DFT results

NaLi2CuS2 [P-6m2, no. 187] by r²SCAN (remark: doubtful: it includes the strain energy of another functional's geometry) -> energy of formation -0.87 eV per atom
Pb3Ge5 [P3m1, no. 156] by PET-OMat-S (machine-learned potential) (remark: doubtful: it relaxed to a cell whose proportions differ from the given one's by over 8%) -> energy of formation 0.20 eV per atom
anti-CdI2-type Ti2O by LDA -> energy of formation -2.12 eV per atom
B3P2As [Cm, no. 8] by MACE-MPA-0 (machine-learned potential) -> energy of formation -0.27 eV per atom
Nb2CrB2 [P4/mbm] by LDA (remark: doubtful: it includes the strain energy of another functional's geometry) -> energy of formation -0.66 eV per atom
TaNbSi2C4 [P3m1, no. 156], P3m1 order with 10% unlike pairs by r²SCAN (remark: doubtful: it includes the strain energy of another functional's geometry) -> energy of formation -0.08 eV per atom
Pb2ZrSnO6 [Fm-3m, no. 225] by PBEsol -> energy of formation -2.02 eV per atom
PdNiGe [P4/nmm, no. 129] by SevenNet-0 (machine-learned potential) -> energy of formation -0.48 eV per atom
SrAl2Te4 [I422] by PET-OMat-S (machine-learned potential) -> energy of formation -0.84 eV per atom
AuScCl4 [C2/m, no. 12] by PET-MAD-S 1.6+D3(BJ) (machine-learned potential) -> energy of formation -1.62 eV per atom
Co2Ag [P4/mmm] by WC (remark: doubtful: it includes the strain energy of another functional's geometry) -> energy of formation 1.32 eV per atom
Ca2Y2CSb2 [P-6m2] by AM05 (remark: doubtful: it includes the strain energy of another functional's geometry) -> energy of formation -0.44 eV per atom
Nb2CoCuSn2 [P3m1, no. 156] by PBEsol -> energy of formation -0.12 eV per atom
TaWNbP3 [Cm, no. 8] by vdW-DF-cx -> energy of formation -0.84 eV per atom
Ga3AlN4 [R-3m] by MACE-MPA-0 (machine-learned potential) -> energy of formation -0.32 eV per atom
Cr4CN3 [Cmmm, no. 65] by MACE-MPA-0 (machine-learned potential) -> energy of formation -0.30 eV per atom
ReO3 [P6322, no. 182] by MACE-MPA-0 (machine-learned potential) -> energy of formation -1.69 eV per atom [measured: ReO3 (Pm-3m): formation enthalpy -147 kcal/mol (298 K)]
WSSe [R3m, no. 160] by MACE-MPA-0 (machine-learned potential) (remark: doubtful: it includes the strain energy of another functional's geometry) -> energy of formation -0.65 eV per atom
HfFePdSi2 [I-4m2, no. 119] by PBE -> energy of formation -0.61 eV per atom
Sn3MoSe4Te4 [P3m1] by MACE-MPA-0 (machine-learned potential) (remark: doubtful: it includes the strain energy of another functional's geometry) -> energy of formation -0.09 eV per atom
TaW2SnSe8 [Pmm2, no. 25] by LDA (remark: doubtful: it includes the strain energy of another functional's geometry) -> energy of formation -0.41 eV per atom
TiAl3-type NbGa3 by PW91 -> energy of formation -0.29 eV per atom
GaAl3O6 [R-3, no. 148] by LDA -> energy of formation -2.98 eV per atom
Sc6BSnSi [P-6, no. 174] by revPBE -> energy of formation -0.43 eV per atom
L10 MnGa [P4/mmm, no. 123] by PBE -> energy of formation -0.14 eV per atom
Al3InP4 [Amm2, no. 38], Imm2 order by AM05 (remark: doubtful: it includes the strain energy of another functional's geometry) -> energy of formation -0.44 eV per atom
FeTaO4 [Cmm2, no. 35] by LDA (remark: not the ground state; doubtful: it includes the strain energy of another functional's geometry) -> energy of formation -2.40 eV per atom
Ga4In2N3Sb3 [Cm] by PBEsol -> energy of formation 0.03 eV per atom
InBiSe2 [R-3m, no. 166] by r²SCAN -> energy of formation -0.43 eV per atom
ReO3-type WO3 by PBEsol -> energy of formation -2.18 eV per atom [measured: formation enthalpy -843 kJ/mol (ReO3 type)]
TiWAl2Co2 [Pm, no. 6] by PET-OMat-S (machine-learned potential) -> energy of formation -0.29 eV per atom
Ga5InN6 [R3, no. 146] by LDA (remark: doubtful: it includes the strain energy of another functional's geometry) -> energy of formation -0.83 eV per atom